Calculated properties

Compound	System	Method	Remark	log K for binding at 25 °C
displacement of 5 H2O from [Pb(H2O)6]²⁺(aq) by C4H4O6²⁻(aq) to form [Pb(C4H4O6)(H2O)](aq)	ligand, in any protonation state: L-tartrate	LC-ωPBE-D3(BJ)/SMD//B3LYP-D4 with no outer waters	the same calculation in ωB97M-V/SMD missed its lab check; the method's mean absolute error on like measurements is 8.8 log units	13.7